## Nb2ZrCN2 [P3m1]
PBEsol results
ab-plane ρ × λ: 6.914 10⁻¹⁶ Ω m²
ρ × λ parallel to the c axis: 7.594 10⁻¹⁶ Ω m²
Hill-averaged Poisson ratio: 0.265
aggregate compressional wave velocity VP: 8.168 km s⁻¹
aggregate shear-wave velocity VS: 4.620 km s⁻¹
ΘD (elastic): 685.1 K